First-principles data

compound	theory	remark	result
surface-bound CH$_{3}$OH on silicon-terminated NbSi$_{2}$(10-12)	r2SCAN+rVV10//rev-vdW-DF2	the same calculation in rev-vdW-DF2 missed its lab check	adsorption energy (negative if bound) -0.69 eV; formation energy (against CH4(g), H2O(g) and H2(g)) 0.59 eV
cyclo-CH$_{2}$CH$_{2}$CH$_{2}$CH$_{2}$CH$_{2}$ adsorbed on the N/Ti-terminated TiN(100) surface	r2SCAN+rVV10//rev-vdW-DF2	the same calculation in rev-vdW-DF2 missed its lab check	adsorption energy (negative if bound) -0.55 eV; formation energy (against CH4(g) and H2(g)) 3.38 eV